Simulation summary

## monoclinic MnSnO4 [#13]
r2SCAN+U results
ρ: 6.28 g/cm³
energy relative to the most stable decomposition products: 42 meV atom⁻¹

## monoclinic BaNdON [#14]
PBE results
formation energy: -1.8 eV atom⁻¹

## pyrite-type PtBi2 [Pa-3]
r²SCAN results
bulk modulus B0: 92 GPa

## SrCuSi2O6 [P-1]
r2SCAN+rVV10 results
maximum atomic magnetic moment μ_max: 0.69 μ_B
saturation magnetisation μ_0M_s: 0.00 T
magnetic energy difference ΔE = E_other − EFM (lowest-energy other order): -4 meV per magnetic atom

## tetragonal sodium zinc antimonide (NaZnSb) [#129]
r²SCAN results
G-modulus: 15 GPa
Young's modulus of elasticity: 39 GPa

## SnICl [Pnma]
optB86b-vdW results
magnetic moment: 0.0 Bohr magnetons per atom

## triclinic (C3H3N3)2(I2) [#2]
HSE06 results
computed direct band gap: 2.53 eV

## perovskite LaPdO3
PBE results
magnetic moment: 0.0 Bohr magnetons per atom

## hexagonal V3SiB4 [#187]
r²SCAN results
magnetic moment: 0.0 Bohr magnetons per atom

## cubic Rb2AgMoF6 [#225]
PBE results
volume per atom: 18 Å³ per atom

## monoclinic TeI6 [#11]
HSE06 results
computed energy band gap: 1.4 eV

## orthorhombic MgTaO3F [#38]
r²SCAN results
ρ: 6.58 g/cm³
energy relative to the most stable decomposition products: 43 meV atom⁻¹
atomization energy per atom: 6.44 eV atom⁻¹

## Mn2RuO6 [P42/mnm]
r2SCAN+U results
magnetic moment: 0.4 Bohr magnetons per atom

## Zr3Cd [P63/mmc]
r²SCAN results
bulk modulus B0: 94 GPa

## tetragonal MnSc2O2I4 [#115]
r2SCAN with spin-orbit coupling in second variation results
μ_orb of the most magnetic atom (r2SCAN): 0.031 μ_B

## Na4BiAlO6 [C2]
r²SCAN results
magnetic moment: 0.0 Bohr magnetons per atom